Simulation summary

- hydroxylated α-cristobalite SiO2(101) (single silanols, 4.9 OH/nm²), Cl atom (in Cl2HOSi; bonded to Si; one of 2 alike) of the adsorbed product of the step O-SiCl3* + H2O → O-SiCl2(OH)* + HCl (earlier: SiCl4 binds at O-H and loses Cl as HCl), coverage = 0.61/nm2: r2SCAN ΔSCF on r2SCAN+rVV10 geometries (remark: not checked against measurements; the product may have lower forms) core-level Cl 2p3/2 binding-energy shift (relative to Cl bonded to Si in gaseous SiCl4) -0.82 eV, initial-state part of the Cl 2p3/2 shift (relative to Cl bonded to Si in gaseous SiCl4) -0.31 eV, final-state (screening) part of the Cl 2p3/2 shift (relative to Cl bonded to Si in gaseous SiCl4) -0.51 eV
- clean silicon (001) surface with a 2×1 reconstruction, reaction SiH3CH3(g) → SiH2CH3* + H* (dissociative adsorption) at the two atoms of one dimer (bare Ge and bare Ge), lateral cell area of 2.36 nm²: HSE06-D3(BJ)//r2SCAN+rVV10 (remark: not checked against measurements) adsorption energy before reaction (negative if bound) -0.61 eV, reaction energy (from the separated reactants to the product) -1.81 eV
- amorphous InGaZnO4 (cooled at 3 K/ps), Ga atom (bonded to 4 O; 3.30 Å from the defect) at an O vacancy holding one H (charge -1; as H on metal; the missing O was bonded to 1 In, 1 Ga and 2 Zn; nearest metals Zn at 1.6 Å, Zn at 1.9 Å, Ga at 2.2 Å, In at 2.6 Å and Ga at 3.0 Å): HSE06 on r2SCAN geometries (remark: such values missed their lab check; a learned potential made the glass; metals trap two of the electrons, and in HSE06 such forms are almost never as stable as charge +1) quadrupole coupling C_Q of ⁷¹Ga 23.1 MHz
- amorphous Si3N4, surface groups: 4.3 NH2/nm² + 4.3 NH/nm², reaction [C5H7O2]* + RuCp2 → C5H5* + [C5H7O2]Ru(C5H5) (RuCp2 = bis(cyclopentadienyl)ruthenium) at a full inhibitor layer of acetylacetone (enol) (bound by Hacac + NH2* → C5H7O2* + NH3; 3.4 per nm²), less one molecule per cell,, surface cell area 1.16 nm², p = 10 Pa: transition-state theory on rev-vdW-DF2//r2SCAN+rVV10 (remark: not checked against measurements; from a constrained structure, not a true saddle; its edge-sharing tetrahedra may be unusually reactive; one patch of a glass that a learned potential made; the final products' energy is unknown; the slab has a lower form; with estimated vibrations) log10 of the net rate per site in s⁻¹, ignoring competing reactions (150 °C) -59.8, log10 of the net rate per site in s⁻¹, ignoring competing reactions (250 °C) -48.5, log10 of the net rate per site in s⁻¹, ignoring competing reactions (350 °C) -40.8
- perovskite PbZrO3, stress-free, space group R3c, pseudocubic axes a ≤ b ≤ c, single domain at 0 K and fixed strain: r2SCAN+rVV10 with PBEsol's Born charges and ε∞ (remark: not checked against measurements; the cell is polar, so this may be a frozen ferroelectric's response) static permittivity along a 75.4, static permittivity along b 75.4, static permittivity along c 74.0
- bare tungsten(110), reaction ZrCl4 → ZrCl3* + Cl* at a full inhibitor layer of aniline (bound by aniline → C6H6N* + ½ H2; 2.0 per nm²), surface cell area 1.48 nm², p = 10 Pa: transition-state theory on rev-vdW-DF2//r2SCAN+rVV10 (remark: not checked against measurements; no saddle was found; other bonds change too; the product can fall back, so it assumes a further step that takes 1 s; the products lie above the transition state; the reference layer relaxed to a lower form; with estimated vibrations) log10 of the net rate per site in s⁻¹, ignoring competing reactions (150 °C) -0.5, log10 of the net rate per site in s⁻¹, ignoring competing reactions (250 °C) -0.4, log10 of the net rate per site in s⁻¹, ignoring competing reactions (350 °C) -0.3
- H-passivated 4H-SiC(000-1), reaction AlCH3(g) + H* → AlH(CH3)* (insertion in a surface bond) at a surface C atom, lateral cell area of 0.98 nm²: ωB97M-V//r2SCAN+rVV10 with a CCSD(T) cluster correction (remark: not checked against measurements) activation barrier (from the adsorbed state) 1.97 eV, transition-state energy (relative to the separated reactants) 1.69 eV, reverse barrier 3.40 eV, overall barrier (largest rise from any state to a later one) 1.97 eV
- AlH(CH3) adsorbed on the CO-precovered (8.5 nm⁻²), Al/Ni-terminated NiAl(110) surface, lateral cell area: 0.94 nm²: rev-vdW-DF2 (remark: the layer rearranges into a higher form than its reference, and a lower one may exist) net Bader charge on the adsorbate 1.09 e, work function change on adsorption -0.35 eV, highest harmonic wavenumber of the adsorbate 3021 cm-1
- wurtzite AlN co-doped with Ca (25% of cation sites) and Zr (25% of cation sites), σ = 0, single SQS configuration, Al24Ca12Zr12N48: GGA-PBEsol static permittivity perpendicular to c (at fixed strain) 11.90, static permittivity along c (at fixed strain) 17.48
- short-circuited TiC(001)/BaTiO3(001)/TiC(001) heterostructure with BaTiO3 in the tetragonal P4mm phase, 17 cation planes thick, ending in BaO, rock-salt TiC strained to fit the film, abrupt single-domain model: r2SCAN+rVV10 (remark: this method missed its lab check; the electrode is strained by up to 8.2%; carriers spilled into the film in r2SCAN+rVV10, so barriers and fields reflect a pinned band edge, not the interface; includes any change in the interface's bonding) change in the electron barrier on polarization switching (pointing away from the electrode minus toward it) -0.31 eV, change in the electron barrier on polarization switching (pointing away from the electrode minus toward it, scaled to a thick film) -0.29 eV, effective screening length -0.037 Å
- pristine (100) surface of TiN, reaction triazole → C2H3N3* (with its ring open; triazole = 1,2,4-triazole), surface cell area 1.16 nm², p = 10 Pa: transition-state theory on optB88-vdW//r2SCAN+rVV10 (remark: r2SCAN+rVV10 missed its lab check on sticking probabilities; with estimated vibrations) log10 of the net rate per site in s⁻¹, ignoring competing reactions (150 °C) -0.3, log10 of the net rate per site in s⁻¹, ignoring competing reactions (250 °C) -0.1, log10 of the net rate per site in s⁻¹, ignoring competing reactions (350 °C) -0.1, log10 of the net rate per site in s⁻¹, ignoring competing reactions (450 °C) -0.1
- the reaction hfac* → CF3C(O)CC(CF3)O* + H* on Ir(211), hfac: hexafluoroacetylacetonate: harmonic transition-state theory on RPBE//rev-vdW-DF2 log10 of the forward rate constant in s⁻¹ (200 °C) 6.7, log10 of the forward rate constant in s⁻¹ (300 °C) 7.8, log10 of the forward rate constant in s⁻¹ (400 °C) 8.6, log10 of the backward rate constant in s⁻¹ (300 °C, per site at unit coverages) 3.5